First-principles data

Q: What does DFT (LDA) give for SnC in P63mc?
A: The mean electron effective mass is 0.10 m_e.

Q: What does DFT (LDA) give for SnPt$_2$Se$_6$ in C2/m (uniaxial strain ∥ [010]: -1%)?
A: The mean electron effective mass is 0.37 m_e.

Task: estimate the HSE12+SOC result for BaSnS$_3$ in Cmcm.
Answer: mean electron effective mass 0.21 m_e

Task: estimate the HSE06+D3(BJ) result for C14H18Br2N2Pd in P-1 (at 6 GPa).
Answer: mean electron effective mass 2.11 m_e

Task: estimate the DFT-r2SCAN result for chalcopyrite-type zinc silicon phosphide (ε$_{biax}$ = -0.8% in the (110) plane).
Answer: mean electron effective mass 0.35 m_e
As measured, unstrained ZnSiP2 (I-42d) has an electron mass of 0.11 m_e (300 K, Hall effect).

Q: What does rev-vdW-DF2 give for Se2O in C2?
A: The mean electron effective mass is 0.34 m_e.

Task: estimate the WC result for ScHOSe in P2$_1$/m.
Answer: mean electron effective mass 1.17 m_e

Q: What does MGGAC give for carbon disulphide in Pnma (remark: doubtful)?
A: The mean electron effective mass is 1.72 m_e.

Q: What does LAK give for Pb$_3$Ge$_5$Se$_2$Te$_6$ in Cm (ε = +1% along [100], all other strain components zero)?
A: The mean electron effective mass is 0.41 m_e.

Task: estimate the rVV10 result for C4I2F6Te in C2/c.
Answer: mean electron effective mass 2.22 m_e

Q: What does TASK give for cinnabar-type mercuric selenide in P3$_2$21 (shear strain of +2.4% between the [11$\bar{2}$0] and [1$\bar{1}$00] directions)?
A: The mean electron effective mass is 0.45 m_e.
As measured, unstrained HgSe (zinc blende, F-43m) has an electron mass of 0.03 m_e.

Q: What does DFT-r2SCAN give for Mg$_2$PtO$_4$ in Cmmm (remark: doubtful)?
A: The mean electron effective mass is 0.74 m_e.